## K₂CdGeO₄ (I4̄, No. 82)
r2SCAN results
formation energy: -1.78 eV/atom

## cubic spinel ZnGa₂O₄, ε_[001] = -0.8%, uniaxial
LDA results
calculated E_g^dir: 2.814 eV

## TiV2Ga3 (Cmmm)
PBEsol results
lowest ω_opt(Γ) (< 0 if imaginary): 172.7 1/cm

## Ti₂WCr₂Mo (C2/m, No. 12)
rVV10 results
remark: doubtful: it includes the strain energy of another functional's geometry
formation energy: 0.01 eV/atom

## LaAu₅ (P6/mmm, No. 191)
r2SCAN results
elastic modulus C33: 173.2 GPa
elastic modulus C44: 18.87 GPa
Poisson's ratio ν_H in the Hill approximation: 0.393
longitudinal wave velocity of the polycrystalline aggregate: 3.269 km s⁻¹
aggregate shear-wave velocity V_S: 1.374 km s⁻¹
Debye temperature (elastic): 167.5 K

## C₇H₃F₂N (P2₁/m, No. 11), at a pressure of 2 GPa
rVV10 results
remark: doubtful
directionally averaged hole effective mass (harmonic mean): 2.521 mₑ

## NbP₂ (C2/m, No. 12)
HSE06 results
V/N: 15.7 Å³/atom

## Zr₂N₂O (C2/m, No. 12), biaxially strained by +3% in the (100) plane, cell otherwise fixed
HSE06 results
calculated band gap: 2.82 eV